m-hafnium oxide, pair made of Nb on the Hf site and C on the O site, charge -2, spin 1/2, on the O site with 4 Hf at a mean 2.20 Å, about C1 symmetry, nucleus: Nb with 1 C at 1.99 Å and 6 O at 2.10 to 2.36 Å, part of the defect and with the most spin / HSE06 (remark: not checked against measurements) / ⁹³Nb NQCC 98.7 MHz / nuclear quadrupole coupling asymmetry η 0.81
monoclinic zirconia (P21/c, #14), pair made of Nb on the Zr site and C on the O site, charge -2, spin 1/2, on the O site with 4 Zr at a mean 2.21 Å, about C1 symmetry, nucleus: Nb with 1 C at 2.02 Å and 6 O at 2.10 to 2.33 Å, part of the defect and with the most spin / HSE06 (remark: not checked against measurements; the sign means little, as η is near 1) / ⁹³Nb NQCC 99.4 MHz / nuclear quadrupole coupling asymmetry η 0.93